First-principles data

Task: estimate the HSE06 result for Cs2CdH4 (No. 62).
Answer: calculated electronic band gap 4.77 eV

Task: estimate the HSE06 result for AgIrAsO6 (No. 163).
Answer: calculated electronic band gap 0.05 eV

Task: estimate the r2SCAN result for CsHgScF6 (No. 149).
Answer: calculated electronic band gap 4.04 eV

Task: estimate the HSE06 result for FrNiGaF6 (No. 74).
Answer: calculated electronic band gap 5.81 eV

Task: estimate the HSE06 result for PbHgMn2Cl8 (No. 10).
Answer: calculated electronic band gap 3.09 eV

Task: estimate the r2SCAN result for V7Fe6 (No. 166).
Answer: calculated electronic band gap 0.00 eV

Q: What does HSE06 give for Ca3B2N4 (C2/m)?
A: The calculated electronic band gap is 3.91 eV.

Q: What does HSE06 give for CsO3 (P21/c)?
A: The calculated electronic band gap is 3.25 eV.

Q: What does HSE06 give for Cs2U3WO12 (No. 12)?
A: The calculated electronic band gap is 2.91 eV.

Task: estimate the HSE06 result for Na2Cr2O7·2H2O (No. 4).
Answer: calculated electronic band gap 4.30 eV

Task: estimate the HSE06 result for Be2Br3Cl (No. 8).
Answer: calculated electronic band gap 6.75 eV

Task: estimate the r2SCAN+U result for Cs2Cu3CoF10 (No. 2).
Answer: calculated electronic band gap 1.15 eV